Simulation summary

Formula  System  Theory  IP [eV]
Si2CO2  nanosheet  DFT-HSE06  8.0